DFT results

Crystal, Symmetry, Theory, Result
YCu3Al2, P6/mmm, r2SCAN, plasma frequency 5.35 eV; rms Fermi velocity 6.32 ×10⁵ m/s; resistivity times mean free path 11.4 ×10⁻¹⁶ Ω m²; lowest plasma frequency 5.09 eV; highest plasma frequency 5.82 eV; resistivity times mean free path along best axis 10.4 ×10⁻¹⁶ Ω m²
TiTaMn₂, Fm-3m, r2SCAN, Curie temperature 304 K; mean field temperature 342 K; Curie Weiss temperature 342 K; magnon bandwidth 324 meV